Simulation summary

We ran TASK on V_Al near the interfaces of Si$_{3}$N$_{4}$ on polar-terminated Al$_{0.25}$Ga$_{0.75}$N (5.8 Å into the Al0.25Ga0.75N from interface 1, the metal face, (0001), of Al0.25Ga0.75N against Si3N4, at a site bonded to 4 N) (remark: one site in one model; the defect moves or rebonds away from this site; the same calculation in HSE06 missed its lab check) and found that its (+3/0) charge transition level above the VBM of Al$_{0.25}$Ga$_{0.75}$N is 0.32 eV. When interstitial O near the interface of SiO$_{2}$ on the polar faces of Al$_{0.25}$Ga$_{0.75}$N (2.4 Å into the Al0.25Ga0.75N from interface 2, the N face, (000-1), of Al0.25Ga0.75N against SiO2, bonded to 2 Al + 2 Ga at charge +2, bonded to 2 Al + 1 Ga at charge -2) is calculated with HSE (remark: one site in one model; a metastable level; includes a wider rearrangement of the stack; the defect moves or rebonds away from this site; its depth differs with its charge; this method missed its lab check), the (+2/+1) charge transition level above the VBM of Al$_{0.25}$Ga$_{0.75}$N is 1.65 eV, the depth of the (+2/+1) level below the Al$_{0.25}$Ga$_{0.75}$N conduction band minimum is 2.07 eV, the (+2/+1) charge transition level above the a-SiO$_{2}$ VBM is 2.55 eV, the depth of the (+2/+1) defect level below the conduction band edge of amorphous SiO$_{2}$ is 4.92 eV, the (+1/0) charge transition level above the VBM of Al$_{0.25}$Ga$_{0.75}$N is 1.45 eV and the depth of the (+1/0) level below the Al$_{0.25}$Ga$_{0.75}$N conduction band minimum is 2.27 eV.